DFT results

r2SCAN + SOC run on trigonal La₂SiCl₂ [P-3m1] finished: spin splitting ΔEVB = 0.00 meV, coefficient α of the SOC-induced valence-band spin splitting = 0.00 eV Å, SOC-induced conduction-band spin splitting = 0.00 meV, linear spin-splitting coefficient of the conduction band = 0.00 eV Å
r2SCAN + SOC run on C16H17N3O3 [P-1] finished: spin splitting ΔEVB = 0.00 meV, coefficient α of the SOC-induced valence-band spin splitting = 0.00 eV Å, SOC-induced conduction-band spin splitting = 0.00 meV, linear spin-splitting coefficient of the conduction band = 0.00 eV Å
r2SCAN + SOC run on triclinic C₁₁H₁₃NO₃S [P-1] finished: spin splitting ΔEVB = 0.00 meV, coefficient α of the SOC-induced valence-band spin splitting = 0.00 eV Å, SOC-induced conduction-band spin splitting = 0.00 meV, linear spin-splitting coefficient of the conduction band = 0.00 eV Å
r2SCAN + SOC run on trigonal Ba₃Te₂Se [P-3m1] finished: spin splitting ΔEVB = 0.00 meV, coefficient α of the SOC-induced valence-band spin splitting = 0.00 eV Å, SOC-induced conduction-band spin splitting = 0.00 meV, linear spin-splitting coefficient of the conduction band = 0.00 eV Å
r2SCAN + SOC run on cubic Cs₂B₁₂H₁₂ [Fm-3] finished: spin splitting ΔEVB = 0.00 meV, coefficient α of the SOC-induced valence-band spin splitting = 0.00 eV Å, SOC-induced conduction-band spin splitting = 0.00 meV, linear spin-splitting coefficient of the conduction band = 0.00 eV Å
r2SCAN + SOC run on tetragonal SrGeO₄H₂ [I-42d] finished: spin splitting ΔEVB = 9 meV, SOC-induced conduction-band spin splitting = 0.00 meV
r2SCAN + SOC run on monoclinic C₁₂H₆N₁₈ORb₂ [C2/c] finished: spin splitting ΔEVB = 0.00 meV, coefficient α of the SOC-induced valence-band spin splitting = 0.00 eV Å, SOC-induced conduction-band spin splitting = 0.00 meV, linear spin-splitting coefficient of the conduction band = 0.00 eV Å
r2SCAN + SOC run on Li2In2GeSe6 [Cc] finished: spin splitting ΔEVB = 7 meV, coefficient α of the SOC-induced valence-band spin splitting = 0.15 eV Å, SOC-induced conduction-band spin splitting = 0.00 meV, linear spin-splitting coefficient of the conduction band = 0.06 eV Å
r2SCAN + SOC run on trigonal Rb₃YNb₂O₈ [P-3m1] finished: spin splitting ΔEVB = 0.00 meV, coefficient α of the SOC-induced valence-band spin splitting = 0.00 eV Å, SOC-induced conduction-band spin splitting = 0.00 meV, linear spin-splitting coefficient of the conduction band = 0.00 eV Å
r2SCAN + SOC run on La6US12 [R-3] finished: spin splitting ΔEVB = 0.00 meV, coefficient α of the SOC-induced valence-band spin splitting = 0.00 eV Å, SOC-induced conduction-band spin splitting = 0.00 meV, linear spin-splitting coefficient of the conduction band = 0.00 eV Å
r2SCAN + SOC run on Mg2SiO4 [P-3m1] finished: spin splitting ΔEVB = 0.00 meV, coefficient α of the SOC-induced valence-band spin splitting = 0.00 eV Å, SOC-induced conduction-band spin splitting = 0.00 meV, linear spin-splitting coefficient of the conduction band = 0.00 eV Å
r2SCAN + SOC run on Sr2GeAs2 [P21/c] finished: spin splitting ΔEVB = 0.00 meV, coefficient α of the SOC-induced valence-band spin splitting = 0.00 eV Å, SOC-induced conduction-band spin splitting = 0.00 meV, linear spin-splitting coefficient of the conduction band = 0.00 eV Å